## amorphous SiO2 film surface with an areal OH density of 4.1/nm², reaction O-H* + Hf(MeCp)2Me(OMe) → O-Hf(MeCp)2Me* + MeOH (Hf(MeCp)2Me(OMe) = methoxo(methyl)bis(methylcyclopentadienyl)hafnium) at a full inhibitor layer of (dimethylamino)trimethylsilane (bound by SiMe3(NMe2) + H* → SiC3H9* + C2H7N; 2.8 per nm²), supercell area 1.45 nm², p_gas = 10 Pa
transition-state theory on ωB97M-V//r2SCAN+rVV10 results
remark: not checked against measurements; a higher saddle may lie on the way; a spectator ligand has slipped on or left its metal; one patch of a glass that a learned potential made; the slab has a lower form; with estimated vibrations
log10 of the net rate per site in s⁻¹, ignoring competing reactions (150 °C): -30.2
log10 of the net rate per site in s⁻¹, ignoring competing reactions (250 °C): -25.4
log10 of the net rate per site in s⁻¹, ignoring competing reactions (350 °C): -22.1